Calculated properties

With TASK, we obtain for an O vacancy plus added NH near the interface between amorphous HfO2 and the amorphous In2O3 beneath it (5.4 Å into the amorphous HfO2 from interface 1) (remark: one site in one model; a metastable level in HSE06; the passivant doesn't stay bonded at the defect; includes a wider rearrangement of the stack; an unsure charge correction; its depth differs with its charge; the same calculation in HSE06 missed its lab check) an ε(+6/+5) − E_VBM, a-In2O3 of 0.92 eV, an ε(+5/+4) − E_VBM, a-In2O3 of 0.16 eV and an ε(+4/+3) − E_VBM, a-In2O3 of 1.25 eV.